Ga6PAs5 (space group P3m1), -1.2% biaxial strain in the (10-10) plane; PBEsol; electron effective mass 0.14 electron masses
In2AlN3 (space group No. 12); r²SCAN+SOC; calculated band gap 1.17 eV
GaAl4Sb5 (space group No. 44); PBEsol; volume 29.2 Å³ per atom
WReSTe3 (space group No. 156); rev-vdW-DF2; density 9.262 g/cm³; mean distance to the nearest neighbour 2.621 Å; lattice constant a 3.484 Å; lattice constant c 13.39 Å; mean distance from the Re site to its 6 nearest neighbours 2.564 Å
VNbCB (space group No. 160); PBE; volume 10.6 Å³ per atom
Cs5Cl3Br2 (space group No. 65); MACE-MPA-0 (machine-learned potential); formation energy -1.96 eV per atom
CSiGe2 (space group No. 160); PBE; density 4.522 g/cm³; mean distance to the nearest neighbour 2.126 Å; lattice constant a 3.610 Å; lattice constant c 18.10 Å; mean distance from the C site to its 4 nearest neighbours 2.131 Å
Li3InMn2O6 (space group No. 12); r2SCAN; largest spin moment on one atom 3.720 μB
Pd5NiTe6 (space group P-3m1); PBE; formation energy -0.32 eV per atom
α-magnesium sulfate, under uniaxial strain of -2.25% in the [010] direction, other dimensions fixed; SCAN; hole mass (harmonic mean over directions) 2.029 m_e
Ag4PdNiSn2 (space group No. 6); SevenNet-0 (machine-learned potential); volume 17.7 Å³ per atom
Ag2HgSn (space group F-43m); revTPSS; density of states within about 0.2 eV of the Fermi level 0.408 states/eV per atom; mean Fermi velocity 9.745 10⁵ m/s
In4Se3S (space group No. 156), (0001) plane strained biaxially by +2%, remaining dimensions unchanged; PBE+D4; calculated band gap 0.15 eV
YTiO3 (space group R-3c); PBE; magnetic moment 0.20 μB per atom; vs measured: YTiO3 (phase not stated): saturation moment per atom = 0.168 μB (4.2 K, b and c are easy axes, magnetization)
Ti2IrPtSi4 (space group Pm), +0.75% shear strain between [010] and [100]; vdW-DF-C09; density of states within about 0.2 eV of the Fermi level 0.443 states/eV per atom
Al3B2As3Sb2 (space group No. 160), at 4 GPa; PBE; volume 20.7 Å³ per atom
Cu9InSnSb (space group P4mm); MACE-MPA-0 (machine-learned potential); bulk modulus 106 GPa
Sn3Ge3N8 (space group No. 146); PBE (remark: doubtful); hole mass (harmonic mean over directions) 1.690 m_e
Sn3Ge2Pb9 (space group No. 160); PET-OMat-S (machine-learned potential) (remark: without LO-TO splitting); highest zone-center phonon 183 cm⁻¹
WSeTe (space group Pm); optB88-vdW; density of states within about 0.4 eV of the Fermi level 0.282 states/eV per atom
Tl12NFBr8 (space group No. 83), strained +3% in shear between [001] and [100]; HSE06@PBE; calculated band gap 1.69 eV
Ge2ZrSiN4 (space group No. 82); PBEsol; formation energy -0.31 eV per atom
CoNiGeSi (space group Pmc21), -3% uniaxial strain along [001], other dimensions held; PBEsol (remark: doubtful); energy relative to the unstrained cell 11.19 meV/atom
LiVBr4 (space group No. 109); PBEsol; calculated band gap 0.00 eV